Formula  Case  Functional  Result
gaseous Nb(OH)⁻  quartet, anion of: hydroxoniobium  ωB97X-D3(BJ)  q_Hirshfeld(Nb) -0.65 e; Hirshfeld charge on the OH ligand -0.35 e; net Hirshfeld spin population at the Nb site 2.95; Hirshfeld fragment spin population ρ_spin of the hydroxo ligand 0.05
gaseous NbO2⁺  singlet, cation of: niobium dioxide  ωB97X-D3(BJ)  q_Hirshfeld(Nb) 1.53 e; Hirshfeld partial charge on each oxygen atom -0.26 e
gaseous NbH2⁻  quintet, anion of: niobium dihydride  ωB97X-D3(BJ)  q_Hirshfeld(Nb) -0.40 e; Hirshfeld partial charge on each hydrogen atom -0.30 e; net Hirshfeld spin population at the Nb site 3.91; Hirshfeld atomic spin population of each H 0.04
gaseous Nb(NtBu)F2⁻  singlet, anion of: (tert-butylimido)difluoroniobium  ωB97X-D3(BJ)  q_Hirshfeld(Nb) 0.27 e; q_Hirshfeld(NtBu) -0.55 e; Hirshfeld partial charge on each fluorine atom -0.36 e
gaseous Nb(O)Me2⁺  singlet, cation of: dimethyloxoniobium  ωB97X-D3(BJ)  q_Hirshfeld(Nb) 1.24 e; q_Hirshfeld(O) -0.26 e; charge per CH3 ligand (Hirshfeld) 0.01 e
gaseous Nb(NtBu)Cl⁺  doublet, cation of: (tert-butylimido)chloroniobium  ωB97X-D3(BJ)  q_Hirshfeld(Nb) 1.04 e; q_Hirshfeld(NtBu) 0.05 e; q_Hirshfeld(Cl) -0.09 e; net Hirshfeld spin population at the Nb site 1.03; spin population on the N-t-Bu fragment from Hirshfeld analysis -0.05; net Hirshfeld spin population at the Cl site 0.02
gaseous NbEtCl4⁻  doublet, anion of: tetrachloro(ethyl)niobium  ωB97X-D3(BJ)  q_Hirshfeld(Nb) 0.57 e; Hirshfeld partial charge on the ethyl (Et) ligand -0.25 e; minimum Hirshfeld charge on a single Cl atom -0.36 e; most positive Hirshfeld charge on a single Cl atom -0.29 e; net Hirshfeld spin population at the Nb site 0.82; ethyl group Hirshfeld spin population 0.02
gaseous NbF⁺  quartet, cation of: niobium monofluoride  ωB97X-D3(BJ)  q_Hirshfeld(Nb) 1.17 e; q_Hirshfeld(F) -0.17 e; net Hirshfeld spin population at the Nb site 2.96; net Hirshfeld spin population at the F site 0.04